DFT results

The reaction Hf(MeCp)2Me(OMe) → Hf(MeCp)2(OMe)* + Me* (Hf(MeCp)2Me(OMe) = methoxo(methyl)bis(methylcyclopentadienyl)hafnium) on amorphous HfO₂ with a surface F density of 6.7 nm⁻² (1.19 nm² cell) was studied in ωB97M-V//r2SCAN+rVV10 (remark: not checked against measurements; one patch of a glass that a learned potential made; the slab has a lower form), where its annealed-surface reaction energy, separated reactants to adsorbed products equals -1.62 eV.